the gas-phase dipolar dissociation e⁻ + InF3(CO) → InF3⁻ + CO⁺ + e⁻ was studied in CCSD(T)//ωB97X-D3(BJ) (remark: not checked against measurements), where its reaction threshold energy from thermochemistry at 0 K equals 12.04 eV. the gas-phase reaction e + SeS → S⁺ + Se + 2e was studied in r2SCAN-D4//ωB97X-D3(BJ) (remark: not checked against measurements), where its reaction threshold energy from thermochemistry at 0 K equals 14.51 eV.